Computed values

DFT-r2SCAN run on V_Si near the interface of SiO2 on the polar faces of 4H-SiC, model 3, Si-face 4H-SiC (0001) with SiO2, interface 1, site 0.6 Å inside the 4H-SiC bonded to 3 C atoms and 1 O atoms (remark: one site in one model; the defect moves or rebonds away from this site; includes a wider rearrangement of the stack; its rebonding leaves an atom further out short of a bond; a broken-symmetry spin state; the same calculation in HSE06 missed its lab check) finished: defect level (+2/+1) above E_V of 4H-SiC = 0.64 eV, defect level (+1/0) above E_V of 4H-SiC = 1.59 eV